At the PBEsol level, the band of the umbrella of SiH3 bonded to Si (one mode per cell) at the reacting site after the step Si2H6(g) → Si2H5* + H* (at two bonded surface atoms (bare Si and bare Ge)) on otherwise H-covered Si(110) (1.3 nm² cell) (remark: the product may have lower forms) shows a harmonic wavenumber of 811 cm-1.
At the HSE06 on r²SCAN+rVV10 geometries level, non-polar orthorhombic (Pbcn) HfO2 with Al on 6.25% of the cation sites and Ta on 6.25% of the cation sites (clamped to the polar phase's (001) plane at 0% biaxial strain, in its own lowest orientation, one quasi-random Hf28Al2Ta2O64 cell) (remark: not checked against measurements) shows a calculated band gap (counting any defect levels) of 5.6 eV.
At the HSE06 (partly with r²SCAN force constants) + T-matrix and Boltzmann transport level, W on Ga's site in zinc-blende GaAs (space group F-43m) (neutral, 1 unpaired electron, 1e20 defects/cm³) (remark: the same calculation in r2SCAN missed its lab check; leaves out scattering by the defect's spin or reorientation; from a small supercell, whose images affect the defect strongly; the force constants are rough) shows a reduction of the lattice thermal conductivity at 300 K of 39 % and an added thermal resistivity at 300 K of 14 m K/kW.
At the rev-vdW-DF2 level, Al/Ru-terminated RuAl(110) with adsorbed CCHCHC (remark: this method missed its lab check) shows a formation energy (against CH4(g) and H2(g)) of 4.22 eV.
According to HISS, hydrogen at an interstitial site near the junction of monoclinic-phase ZrO₂(001) and amorphous SiO₂ (0.4 Å inside a-SiO₂ from interface 1, coordinated by 1 O (q = +1) or 2 Zr (q = -1)) (remark: one site in one model; a metastable level in HSE06; the H stays a proton, with its electrons on the stack's own atoms; its depth differs with its charge; the same calculation in HSE06 missed its lab check) has a transition level above valence band of monoclinic ZrO2 (0/-1) of 4.11 eV.
According to r²SCAN+rVV10, a single Ni atom adsorbed on free-standing pentagonal PdS₂ monolayer (remark: depends on the cell's size; not checked against measurements) has a binding energy of the free neutral atom to the sheet (positive if bound) of 3.66 eV.
At the r²SCAN+rVV10 level, the etch step XeF2(g) → 2 F (each on 1 Ga) + Xe (near the surface, with no covalent bond to it) (XeF2 breaking its Xe-F bond) on pristine GaSb(110) (cell area 1.58 nm²) (remark: charges from the smooth valence density) shows a total Bader charge of the atoms that came from the gas (with the products adsorbed) of -1.47 e.
At the PBEsol on r²SCAN+rVV10 geometries level, a shorted capacitor of tetragonal (P4mm) PbTiO₃ (001) on SrO-ended SrRuO₃(001) and under SrO-ended SrVO₃(001) (17 cation planes thick, ending in TiO2, cubic perovskite SrRuO3 and cubic perovskite SrVO3 strained to fit the film, abrupt single-domain model, polarized away from the top interface) (remark: not checked against measurements; carriers spilled into the film in r2SCAN+rVV10, so barriers and fields reflect a pinned band edge, not the interface) shows an out-of-plane electric field in the film (negative if it opposes the polarization) of -3.3 MV/cm.